Computed values

Crystal	Symmetry	System	Theory	Remark	Result
trigonal manganese titanium oxide (Mn2TiO6)	#162	(0001) surface plane, terminated by a half-occupied layer of Ti, with 3 O beneath	r2SCAN+U	-	magnetic moment within the atomic spheres of the uppermost Mn atoms 2.36 Bohr magnetons
gallium(III) arsenide	-	substitutional indium on the gallium site next to lithium at an interstitial site	r2SCAN	-	binding energy E_b (positive if bound) for (In_Ga–Li_i)⁺ from In_Ga⁰ + Li_i⁺ 0.02 eV
Mo(S1−xTex)2 (x = 0.1165)	#194	disordered solid solution	r2SCAN+rVV10	-	atomic volume 19.3 Å3/atom
cubic niobium(II) oxide(111) surface	#221	terminated by a half-occupied layer of O, with Nb beneath	r2SCAN	-	surface formation energy 2.35 J/m2
Mn23C6	Fm-3m	dilute Bi solute	r2SCAN	it replaces Mn	enthalpy of solution at saturation 2.27 eV; solute misfit volume 10.3 Å³ per solute atom
rhombohedral titanium niobium oxide (TiNb3O6)	#148	(10-11) surface plane, O-terminated, with O and Nb beneath	r2SCAN+U	-	surface formation energy 0.93 J/m2
monoclinic calcium arsenide (CaAs2)	#11	(100) surface plane, Ca-terminated, with As beneath	r2SCAN	-	surface formation energy 0.65 J/m2
tetragonal strontium bismuth nickel oxide (Sr5BiNi2O10)	#139	(101) surface plane, Sr-terminated, with O beneath and, on the other side, Ni-terminated, with SrO beneath	r2SCAN	-	isotropic part of the mean tensile surface stress 0.4 N/m
diamond cubic Si	Fd-3m	In on Si's site	r2SCAN with HSE06 band edges	further charges may be stable	no. of unpaired electrons for defect charge 0 1; no. of unpaired electrons for defect charge -1 0.00
Sc5Sb4Te	I4/m	(110) surface, ending in ScTe over ScSb and, on the other side, ending in ScSb over ScSb and ScSb	r2SCAN+rVV10	-	surface energy averaged over both terminations 0.97 J/m2; isotropic part of the mean tensile surface stress 0.9 N/m
hexagonal lanthanum manganese iron sulfide (La3MnFeS7)	#173	(11-20) surface plane, La-terminated, with LaS2 beneath, from the bulk band edges	r2SCAN	-	electron affinity (EA) 2.74 eV
RbSbS2	P-1	Sb vacancy, site 2i at 0.31 0.42 0.85	HSE06	-	(-/3-) charge transition level above the VBM 1.74 eV; (-/3-) charge transition level below the CBM 0.95 eV
orthorhombic sodium magnesium iron hydride (Na2Mg2FeH8)	#55	(100) surface plane, terminated by 2 H, with H beneath, from the bulk band edges	HSE06	-	electron affinity (EA) 1.43 eV
triclinic SrAsF7(010) surface	#2	F-terminated, with F beneath, from the bulk band edges	HSE06	-	E_vac − E_VBM 10.66 eV
Sr3WO6	P21/c	F on O's site, site 4e at 0.27 0.74 0.44	r2SCAN with HSE06 band edges	further charges may be stable	E_ZPL (hole capture, initial charge 0) 3.74 eV; relaxation energy E_rel (hole capture, initial charge 0) 0.97 eV; average phonon energy for hole capture in charge state 0 81 meV; Huang–Rhys factor (lower bound) for hole capture in the 0 charge state 12.0; classical energy barrier for hole capture by multiphonon emission at charge 0 1.98 eV; vertical emission energy for radiative hole capture by the 0 state 2.77 eV
orthorhombic bismuth tetrathiophosphate	#73	substitutional fluorine on the sulfur site, site 16f at 0.1 0.11 0.5	HSE06	further charges may be stable	(+/-) charge transition level above the VBM 2.19 eV; (+/-) charge transition level below the CBM 0.10 eV
orthorhombic dicalcium stannate	#55	tin-on-calcium antisite	DD-RSH-CAM	further charges may be stable	(2+/0) charge transition level above the VBM 4.22 eV; (2+/0) charge transition level below the CBM 1.73 eV
hexagonal trivanadium tetrasulfide(11-20) surface	#176	terminated by a half-occupied layer of S, with V beneath	r2SCAN	-	surface formation energy 0.63 J/m2
YTixCr1−xO3 (x = 0.5)	#62	disordered solid solution	r2SCAN+U	-	average magnitude of the local Cr spin moment (atomic spheres) 2.38 Bohr magnetons; average magnitude of the local Ti spin moment (atomic spheres) 0.64 Bohr magnetons
rhombohedral Ag-Zn-Al compound AgZnAl2(10-14) surface	#166	AgZnAl2-terminated, with AgZnAl2 beneath	r2SCAN	-	tensile surface stress τ averaged over in-plane directions 2.9 N/m
rhombohedral ScSbSe3	#160	hydrogen at an interstitial site	r2SCAN+rVV10 with HSE06 band edges	further charges may be stable	(+/-) charge transition level above the VBM 0.73 eV; (+/-) charge transition level below the CBM 0.51 eV
SrCu2O3	Cmmm	(110) surface, ending in half a plane of Sr over O	r2SCAN	-	outward shift δz of outer Sr atoms with respect to mid-slab -0.17 angstrom
HfCuGa	P63/mmc	(10-12) surface, ending in CuGa over 2 Hf	r2SCAN	-	tensile surface stress τ averaged over in-plane directions 1.4 N/m
orthorhombic barium thorium bromide (BaThBr6)	#51	substitutional terbium on the thorium site	r2SCAN+rVV10 with HSE06 band edges	further charges may be stable	emission FWHM at 300 K for electron capture in charge state 0 0.57 eV